{"compound": "hexagonal Ba₂NiCuP₂", "space_group": "P6̄m2", "method": "DFT (r2SCAN)", "Ba 5p orbital occupancy per atom": 6.0, "occupied Ba 5p band center relative to the Fermi level [eV]": -13.40, "Ni 3d orbital occupancy per atom": 9.0, "occupied Ni 3d band center relative to the Fermi level [eV]": -1.38, "Cu 3d orbital occupancy per atom": 9.7, "occupied Cu 3d band center relative to the Fermi level [eV]": -2.95}
{"compound": "triclinic CsV₂Br₈", "space_group": "P1̄", "method": "r²SCAN+U+rVV10", "Cs 5p orbital occupancy per atom": 6.0, "occupied Cs 5p band center relative to the Fermi level [eV]": -7.70, "V 3d orbital occupancy per atom": 3.5, "occupied V 3d band center relative to the Fermi level [eV]": -2.44, "Br 4p orbital occupancy per atom": 5.4, "occupied Br 4p band center relative to the Fermi level [eV]": -2.57}
{"compound": "trigonal C₄H₈CdF₄MoN₂O₄", "space_group": "P3₂21", "method": "r²SCAN+rVV10", "Mo 4d orbital occupancy per atom": 3.2, "centroid of the occupied Mo 4d PDOS (E_VBM = 0) [eV]": -4.61, "C 2p orbital occupancy per atom": 2.8, "centroid of the occupied C 2p PDOS (E_VBM = 0) [eV]": -5.02, "O 2p orbital occupancy per atom": 4.8, "centroid of the occupied O 2p PDOS (E_VBM = 0) [eV]": -3.13}
{"compound": "monoclinic Ti₄NbIr", "space_group": "C2/m", "method": "DFT (r2SCAN)", "Ti 3d orbital occupancy per atom": 2.9, "occupied Ti 3d band center relative to the Fermi level [eV]": -1.53, "Nb 4d orbital occupancy per atom": 4.5, "occupied Nb 4d band center relative to the Fermi level [eV]": -1.83, "Ir 5d orbital occupancy per atom": 7.9, "occupied Ir 5d band center relative to the Fermi level [eV]": -3.65}
{"compound": "monoclinic Mg₂TaPd₃Sb₃", "space_group": "Cc", "method": "DFT (r2SCAN)", "Sb 5p orbital occupancy per atom": 4.0, "centroid of the occupied Sb 5p PDOS (E_VBM = 0) [eV]": -3.65}
{"compound": "orthorhombic Ca₄CrN₄", "space_group": "Pnma", "method": "DFT (r2SCAN)", "Cr 3d orbital occupancy per atom": 4.5, "centroid of the occupied Cr 3d PDOS (E_VBM = 0) [eV]": -2.90, "N 2p orbital occupancy per atom": 4.5, "centroid of the occupied N 2p PDOS (E_VBM = 0) [eV]": -2.25}
{"compound": "hexagonal Au₅Zn₄", "space_group": "P6₃/mcm", "method": "DFT (r2SCAN)", "Au 5d orbital occupancy per atom": 9.8, "occupied Au 5d band center relative to the Fermi level [eV]": -4.94, "Zn 3d orbital occupancy per atom": 10, "occupied Zn 3d band center relative to the Fermi level [eV]": -7.81}
{"compound": "tetragonal La₄ZrZn₅", "space_group": "P4/mmm", "method": "DFT (r2SCAN)", "La 5d orbital occupancy per atom": 2.7, "occupied La 5d band center relative to the Fermi level [eV]": -1.61, "La 4f orbital occupancy per atom": 0.2, "occupied La 4f band center relative to the Fermi level [eV]": -1.00, "Zr 4d orbital occupancy per atom": 3.4, "occupied Zr 4d band center relative to the Fermi level [eV]": -1.55}
{"compound": "trigonal Rb₂PdC₂", "space_group": "P3̄m1", "method": "DFT (r2SCAN)", "Rb 4p orbital occupancy per atom": 6.0, "centroid of the occupied Rb 4p PDOS (E_VBM = 0) [eV]": -11.51, "Pd 4d orbital occupancy per atom": 9.3, "centroid of the occupied Pd 4d PDOS (E_VBM = 0) [eV]": -1.46, "C 2p orbital occupancy per atom": 3.3, "centroid of the occupied C 2p PDOS (E_VBM = 0) [eV]": -3.16}
{"compound": "tetragonal CuCrTeO₆", "space_group": "P4₂nm", "method": "r²SCAN+U", "Te 5p orbital occupancy per atom": 1.2, "occupied Te 5p band center relative to the Fermi level [eV]": -6.54, "O 2p orbital occupancy per atom": 5.0, "occupied O 2p band center relative to the Fermi level [eV]": -3.68}
{"compound": "orthorhombic K₂HgCl₂F₂", "space_group": "Pbam", "method": "DFT (r2SCAN)", "F 2p orbital occupancy per atom": 5.8, "centroid of the occupied F 2p PDOS (E_VBM = 0) [eV]": -1.75}
{"compound": "monoclinic Ba₂PtAgZn", "space_group": "P2₁/m", "method": "DFT (r2SCAN)", "Ba 5p orbital occupancy per atom": 6.0, "occupied Ba 5p band center relative to the Fermi level [eV]": -14.04, "Pt 5d orbital occupancy per atom": 9.5, "occupied Pt 5d band center relative to the Fermi level [eV]": -2.83, "Ag 4d orbital occupancy per atom": 9.9, "occupied Ag 4d band center relative to the Fermi level [eV]": -4.91}